{"compound": "bare ruthenium(0001)", "system": "bis(ethylcyclopentadienyl)ruthenium adsorbed on a full inhibitor layer of methoxytrimethylsilane (bound by SiMe3(OMe) → SiC4H11O* + ½ H2; 2.5 per nm²), A = 1.57 nm², P = 10 Pa", "method": "transition-state theory on rev-vdW-DF2//r²SCAN+rVV10", "remark": "not checked against measurements; with estimated vibrations", "log10 of the equilibrium fractional coverage by the intact molecule, ignoring reactions (250 °C)": -9.4}
{"compound": "amorphous HfO2 with 6.7 OH per nm²", "system": "(cyclopentadienyl)tris(dimethylamido)hafnium adsorbed on a full inhibitor layer of acetic acid (bound by AcOH + OH* → C2H3O2* + H2O; 6.7 per nm²), less one molecule per cell,, 1.19 nm² cell, gas at 10 Pa", "method": "transition-state theory on rev-vdW-DF2//r²SCAN+rVV10", "remark": "not checked against measurements; a better pose may have been missed; one patch of a glass that a learned potential made; with estimated vibrations", "log10 of the equilibrium fractional coverage by the intact molecule, ignoring reactions (250 °C)": -9.4}
{"compound": "bare Mo(110)", "system": "MoF6 adsorbed, 1.12 nm² cell, gas at 10 Pa", "method": "transition-state theory on r²SCAN+rVV10", "log10 of the equilibrium fractional coverage by the intact molecule, ignoring reactions (250 °C)": 0.0}
{"compound": "amorphous Si3N4 surface with 4.3 NH2 nm⁻² and 4.3 NH nm⁻²", "system": "HfCl4 adsorbed on a full inhibitor layer of trichloro(propyl)silane (bound by Si(nPr)Cl3 + H* → SiC3H7Cl2* + HCl; 2.6 per nm²), less one molecule per cell,, A = 1.16 nm², P = 10 Pa", "method": "transition-state theory on ωB97M-V//r²SCAN+rVV10", "remark": "not checked against measurements; one patch of a glass that a learned potential made; the slab has a lower form; with estimated vibrations", "log10 of the equilibrium fractional coverage by the intact molecule, ignoring reactions (250 °C)": -8.7}
{"compound": "OH-terminated amorphous SiO2 (4.1 OH nm⁻²)", "system": "tricarbonyl(1,3-cyclohexadiene)ruthenium adsorbed on a full inhibitor layer of butylphosphonic acid (bound by BuPO3H2 + OH* → PC4H10O3* + H2O; 3.4 per nm²), less one molecule per cell,, A = 1.45 nm², P = 10 Pa", "method": "transition-state theory on rev-vdW-DF2//r²SCAN+rVV10", "remark": "not checked against measurements; one patch of a glass that a learned potential made; the slab has a lower form; with estimated vibrations", "log10 of the equilibrium fractional coverage by the intact molecule, ignoring reactions (250 °C)": -8.0}
{"compound": "amorphous TiO2 with 4.1 OH per nm²", "system": "H2 adsorbed on a full inhibitor layer of butanethiol (bound by BuSH + OH* → C4H9S* + H2O; 2.7 per nm²), 1.46 nm² cell, gas at 10 Pa", "method": "transition-state theory on HSE06-D3(BJ)//r²SCAN+rVV10", "remark": "r2SCAN+rVV10 missed its lab check on layers' densities and losses; one patch of a glass that a learned potential made", "log10 of the equilibrium fractional coverage by the intact molecule, ignoring reactions (250 °C)": -7.4}
{"compound": "bare Cu(111)", "system": "(tert-butyl)(dimethylamino)dimethylsilane adsorbed, 0.88 nm² cell, gas at 10 Pa", "method": "transition-state theory on optB88-vdW//r²SCAN+rVV10", "remark": "not checked against measurements", "log10 of the equilibrium fractional coverage by the intact molecule, ignoring reactions (250 °C)": -5.2}
{"compound": "OH-terminated amorphous Al2O3 (7.2 OH nm⁻²)", "system": "butylamine adsorbed, A = 1.11 nm², P = 10 Pa", "method": "transition-state theory on r²SCAN+rVV10", "remark": "not checked against measurements; one patch of a glass that a learned potential made; the slab has a lower form", "log10 of the equilibrium fractional coverage by the intact molecule, ignoring reactions (250 °C)": 0.0}
{"compound": "bare tungsten(110)", "system": "bis(ethylbenzene)molybdenum adsorbed on a full inhibitor layer of trimethoxy(propyl)silane (bound by Si(nPr)(OMe)3 → SiC5H13O2* + CH2O* + ½ H2; 2.0 per nm²), less one molecule per cell,, A = 1.48 nm², P = 10 Pa", "method": "transition-state theory on r²SCAN+rVV10", "remark": "not checked against measurements; the reference layer relaxed to a lower form; with estimated vibrations", "log10 of the equilibrium fractional coverage by the intact molecule, ignoring reactions (250 °C)": 0.0}
{"compound": "Cu2O(100) with a bridging OH density of 5.6 nm⁻², as a model of the native oxide on Cu", "system": "tetrakis(tert-butoxo)hafnium adsorbed, A = 1.43 nm², P = 10 Pa", "method": "transition-state theory on rev-vdW-DF2//r²SCAN+rVV10", "remark": "not checked against measurements; crowded by its periodic images; includes a rearrangement of the surface", "log10 of the equilibrium fractional coverage by the intact molecule, ignoring reactions (250 °C)": -11.5}
{"compound": "hydroxylated m-ZrO2(-111) surface (4.5 bridging OH/nm²)", "system": "bis(ethylcyclopentadienyl)ruthenium adsorbed on a full inhibitor layer of ethanol (bound by EtOH + OH* → C2H5O* + H2O; 4.5 per nm²), less one molecule per cell,, A = 1.33 nm², P = 10 Pa", "method": "transition-state theory on r²SCAN+rVV10", "remark": "not checked against measurements; with estimated vibrations", "log10 of the equilibrium fractional coverage by the intact molecule, ignoring reactions (250 °C)": -6.5}
{"compound": "Si(100)-(2×1):H with one H per dimer atom", "system": "(cyclopentadienyl)tris(dimethylamido)hafnium adsorbed, A = 1.18 nm², P = 10 Pa", "method": "transition-state theory on optB88-vdW//r²SCAN+rVV10", "remark": "not checked against measurements", "log10 of the equilibrium fractional coverage by the intact molecule, ignoring reactions (250 °C)": -7.5}
{"compound": "clean TiN(100) surface", "system": "bis(ethylcyclopentadienyl)ruthenium adsorbed on a full inhibitor layer of chlorotrimethylsilane (bound by SiMe3Cl → SiC3H9* + Cl*; 2.2 per nm²), A = 1.78 nm², P = 10 Pa", "method": "transition-state theory on r²SCAN+rVV10", "remark": "not checked against measurements; with estimated vibrations", "log10 of the equilibrium fractional coverage by the intact molecule, ignoring reactions (250 °C)": -7.7}
{"compound": "AlN(0001) with 3/4 ML NH2 and 1/4 ML NH3 on the top-layer Al atoms", "system": "RuO4 adsorbed, A = 1.00 nm², P = 10 Pa", "method": "transition-state theory on rev-vdW-DF2//r²SCAN+rVV10", "remark": "not checked against measurements; the polar slab has an unscreened field", "log10 of the equilibrium fractional coverage by the intact molecule, ignoring reactions (250 °C)": -8.1}
{"compound": "bare TiSi2 (C54) (001)", "system": "HfCl4 adsorbed on a full inhibitor layer of ethanol (bound by EtOH → C2H5O* + H*; 5.1 per nm²), less one molecule per cell,, A = 1.57 nm², P = 10 Pa", "method": "transition-state theory on optB88-vdW//r²SCAN+rVV10", "remark": "not checked against measurements; the slab has a lower form; with estimated vibrations", "log10 of the equilibrium fractional coverage by the intact molecule, ignoring reactions (250 °C)": -6.6}
{"compound": "Mo native oxide, modeled as a-MoO3 with 4.1 OH/nm²", "system": "MoO2Cl2 adsorbed on a full inhibitor layer of (dimethylamino)trimethylsilane (bound by SiMe3(NMe2) + H* → SiC3H9* + C2H7N; 2.7 per nm²), A = 1.46 nm², P = 10 Pa", "method": "transition-state theory on optB88-vdW//r²SCAN+rVV10", "remark": "not checked against measurements; a surface atom is drawn up, over an unknown barrier; one patch of a glass that a learned potential made; with estimated vibrations", "log10 of the equilibrium fractional coverage by the intact molecule, ignoring reactions (400 °C)": -10.5}
{"compound": "amorphous WO3, OH coverage 4.1 nm⁻² (native WOx model)", "system": "tricarbonyl(trimethylenemethane)ruthenium adsorbed on a full inhibitor layer of acetic acid (bound by AcOH + OH* → C2H3O2* + H2O; 3.4 per nm²), A = 1.46 nm², P = 10 Pa", "method": "transition-state theory on r²SCAN+rVV10", "remark": "not checked against measurements; one patch of a glass that a learned potential made; with estimated vibrations", "log10 of the equilibrium fractional coverage by the intact molecule, ignoring reactions (250 °C)": -8.0}